Calculated properties

When a-SiO2/4H-SiC is calculated with r2SCAN (remark: a learned potential made the glass), the mass density of the insulator is 2.31 g/cm3 and the electronic contribution to the insulator's dielectric constant is 2.18. When FeAlSi [I4mm] is calculated with r2SCAN, the density is 5.08 g/cm3, the E_compound − E_competing phases is 39 meV per atom, the cohesive energy is 4.54 eV per atom and the electronic density of states at the Fermi level N(EF) is 0.18 per eV per atom. When Sr2TiO4 (001) [I4/mmm]/LaOF (100) [P4/nmm], lattice match 2 is calculated with r2SCAN+rVV10 with HSE06 band edges, the valence band step from LaOF to Sr2TiO4 is 0.379 eV and the conduction band step from LaOF to Sr2TiO4 is -2.48 eV. We ran r2SCAN+rVV10 with HSE06 band edges on BiOI (001) [P4/nmm]/Bi2OS2 (001) [P4/nmm] and found that its valence band step from Bi2OS2 to BiOI is -1.54 eV and its conduction band step from Bi2OS2 to BiOI is -0.464 eV. When P4132 Nb3Al2C(100) on Fm-3m CaTe(100) is calculated with r2SCAN+rVV10, the minimum interfacial distance is 2.40 Å and the interface dipole potential step ΔV is 1.00 eV. We ran r2SCAN+rVV10 on V2C (110) [Pbcn] on an Ir (111) [Fm-3m] substrate and found that its interface separation energy is 5.92 J m-2, its minimum interfacial distance is 2.27 Å and its contact potential difference is -2.00 eV. When P63mc CdSe(11-20) on Pnma GeSe(100) is calculated with r2SCAN+rVV10, the interface separation energy is 0.272 J m-2, the minimum interfacial distance is 3.08 Å and the interface dipole potential step ΔV is 0.189 eV. When Fe (100) [Im-3m] on a BaHfN2 (001) [P4/nmm] substrate is calculated with r2SCAN+rVV10, the minimum interfacial distance is 2.01 Å and the interface dipole potential step ΔV is 3.20 eV. We ran r2SCAN on the orthorhombic Y2Ni3Si5(0 1 0) surface [Ibam] (without spin polarization) and found that its surface formation energy is 1.53 J m-2. We ran r2SCAN+rVV10 on NbRu (101) [P4/mmm] on a RbCaF3 (110) [Pm-3m] substrate, lattice match 4 and found that its minimum interfacial distance is 2.05 Å and its interface dipole potential step ΔV is 1.37 eV. When MnAs (10-10) [P6_3/mmc] on an AlInP2 (001) [P-4m2] [zincblende (100)] substrate is calculated with r2SCAN+rVV10 (remark: this method failed a lab check: work of separation), the interface separation energy is 0.828 J m-2. When the junction between AlAs1−xSbx (x = 0.3125) and AlxGa1−xAs (x = 0.6875) on a (001) GaAs0.75Sb0.25 substrate is calculated with HSE06 + spin-orbit coupling, the conduction band step from AlAs0.6875Sb0.3125 to Al0.6875Ga0.3125As is 0.0323 eV, the valence band step from Al0.6875Ga0.3125As to AlAs0.6875Sb0.3125 is 0.248 eV, the calculated band gap of AlAs0.6875Sb0.3125 is 1.51 eV and the calculated band gap of Al0.6875Ga0.3125As is 1.79 eV. When Fd-3m LaRu2(100) on P63mc ZnO(11-20) is calculated with r2SCAN+rVV10 with HSE06 band edges (remark: this method failed a lab check: a barrier's change between two metals on one substrate), the Schottky barrier height for electrons is 0.0257 eV and the Schottky barrier height for holes is 2.50 eV. When In0.4375Al0.5625As/In0.3125Al0.5625Ga0.125As on InP(001) is calculated with HSE06 + spin-orbit coupling, the conduction band step from In0.4375Al0.5625As to In0.3125Al0.5625Ga0.125As is 0.00775 eV, the valence band step from In0.3125Al0.5625Ga0.125As to In0.4375Al0.5625As is -0.0590 eV, the calculated band gap of In0.4375Al0.5625As is 1.53 eV and the calculated band gap of In0.3125Al0.5625Ga0.125As is 1.48 eV. When NdZn (100) [Pm-3m] on a Bi2S3 (100) [Pnma] substrate is calculated with r2SCAN+rVV10 (remark: this method failed a lab check: work of separation), the interface separation energy is 1.99 J m-2. When Pnnm InS(010) on Cmcm BaCu4S3(011) is calculated with r2SCAN+rVV10, the interface separation energy is 1.04 J m-2, the minimum interfacial distance is 2.26 Å and the interface dipole potential step ΔV is 0.850 eV. We ran r2SCAN+rVV10 on 1L-ZrSe3/1L-MoS2 and found that its interfacial binding energy (Eb) is 17.2 meV/Å^2, its van der Waals gap is 3.46 Å and its potential step due to the interface dipole is -0.116 eV. When SrCN2 (01-12) [R-3m]/WSe2 (0001) [P6_3/mmc] is calculated with r2SCAN+rVV10 with HSE06 band edges, the valence band step from WSe2 to SrCN2 is -0.107 eV and the conduction band step from WSe2 to SrCN2 is 2.89 eV. When MnIr (110) [P4/mmm] on a WO3 (001) [P4/nmm] substrate is calculated with r2SCAN+rVV10, the minimum interfacial distance is 2.15 Å and the interface dipole potential step ΔV is -1.16 eV. When ScNbO4 (010) [P2/c] on a HfZrO4 (001) [P2_1] [ferroelectric hafnia (100)] substrate is calculated with r2SCAN+rVV10, the interface separation energy is 2.81 J m-2, the minimum interfacial distance is 2.13 Å and the interface dipole potential step ΔV is -0.565 eV. When RbSmSe2 (10-14) [R-3m] on a TiO2 (100) [P4_2/mnm] substrate is calculated with r2SCAN+rVV10, the interface separation energy is 0.695 J m-2, the minimum interfacial distance is 2.33 Å and the interface dipole potential step ΔV is -1.30 eV. We ran HSE06 + spin-orbit coupling on the junction between InxGa1−xP (x = 0.5) and In0.3125Al0.5625Ga0.125As0.3125P0.6875 on a (001) GaAs substrate and found that its valence band step from In0.3125Al0.5625Ga0.125As0.3125P0.6875 to In0.5Ga0.5P is 0.138 eV and its calculated band gap of In0.5Ga0.5P is 1.94 eV. We ran r2SCAN+rVV10 on P4/mmm TaRu(110) on Cmc21 Si2N2O(010) (remark: this method failed a lab check: work of separation) and found that its interface separation energy is 2.84 J m-2. We ran r2SCAN on SiO2/HfO2 (amorphous, oxide dipole layer with Ge/Sr = 50/50) (remark: a learned potential made the glass) and found that its threshold voltage shift is -0.640 V, its extra thickness is 2.58 Å and its energy per cation with respect to the bulk crystalline oxide is -0.610 eV. When I41/a SrMoO4(001) on I-4 ZnAl2Se4(100) is calculated with r2SCAN+rVV10, the interface separation energy is 0.216 J m-2, the minimum interfacial distance is 3.10 Å and the interface dipole potential step ΔV is 0.495 eV. We ran HSE06 + spin-orbit coupling on the junction between GaSb and In0.75Al0.25As0.5Sb0.5 on a (001) GaSb substrate and found that its conduction band step from GaSb to In0.75Al0.25As0.5Sb0.5 is -0.320 eV, its valence band step from In0.75Al0.25As0.5Sb0.5 to GaSb is 0.288 eV, its calculated band gap of GaSb is 0.589 eV and its calculated band gap of In0.75Al0.25As0.5Sb0.5 is 0.558 eV. We ran r2SCAN+rVV10 on Sr2Nb5O9 (001) [P4/mmm] on a FeCo (110) [Pm-3m] substrate and found that its interface separation energy is 1.84 J m-2, its minimum interfacial distance is 2.25 Å and its contact potential difference is -2.16 eV. We ran r2SCAN+rVV10 on cubic Ca3AsI3 [I4_132] and found that its volume is 33.8 Å³ per atom. When the junction between Hg0.6875Cd0.0625Mg0.25S0.6875Te0.3125 and Hg0.0625Zn0.375Mg0.5625Se0.8125Te0.1875 on a (110) ZnTe substrate is calculated with HSE06 + spin-orbit coupling, the conduction band step from Hg0.6875Cd0.0625Mg0.25S0.6875Te0.3125 to Hg0.0625Zn0.375Mg0.5625Se0.8125Te0.1875 is 0.996 eV, the valence band step from Hg0.0625Zn0.375Mg0.5625Se0.8125Te0.1875 to Hg0.6875Cd0.0625Mg0.25S0.6875Te0.3125 is 0.386 eV, the calculated band gap of Hg0.6875Cd0.0625Mg0.25S0.6875Te0.3125 is 0.714 eV and the calculated band gap of Hg0.0625Zn0.375Mg0.5625Se0.8125Te0.1875 is 2.10 eV. When NaTmS2 (0001) [R-3m]/CaF2 (111) [Fm-3m] is calculated with r2SCAN+rVV10 with HSE06 band edges (remark: 4f levels left out), the valence band step from CaF2 to NaTmS2 is 5.29 eV and the conduction band step from CaF2 to NaTmS2 is -1.03 eV. We ran r2SCAN+rVV10 on triclinic ordered Hf0.75Ti0.25O2 [P-1] and found that its DFT (r2SCAN+rVV10) work of adhesion to the silver (111) surface is 0.63 J m-2, its interfacial energy γ with the silver (111) surface calculated using r2SCAN+rVV10 is 2.26 J m-2 and its wetting ratio with the silver (111) surface calculated using r2SCAN with the rVV10 van der Waals correction is 0.27. When CoSn2 (100) [I4/mcm] on a CuAlSe2 (101) [I-42d] substrate is calculated with r2SCAN+rVV10, the minimum interfacial distance is 2.49 Å and the interface dipole potential step ΔV is -0.242 eV.